Simulation summary

The reaction O-H* + WF6 → O-WF5* + HF (first ligand exchange) on hydroxylated rutile SnO₂(110) with 4.7 terminal and 4.7 bridging OH groups per nm² (1.29 nm² surface cell) was studied in transition-state theory on rev-vdW-DF2//r2SCAN+rVV10 (remark: r2SCAN+rVV10 missed its lab check on barriers; sensitive to the slab's thickness; the products lie above the transition state), where its log10(k/s⁻¹) from an intermediate at 300 °C equals 7.6 and its log10(k/s⁻¹) from an intermediate at 400 °C equals 8.5.